{"formula": "Fe2Co3Pt5", "sg": "P4/mmm", "case": "(110) surface plane, slab thickness = 3.8 Å", "xc": "DFT-r2SCAN", "specific surface energy [J/m^2]": 2.2}
{"formula": "zinc tantalate", "sg": "Imm2", "case": "(100) surface plane, slab thickness = 5.6 Å", "xc": "DFT-HSE06", "specific surface energy [J/m^2]": 0.8}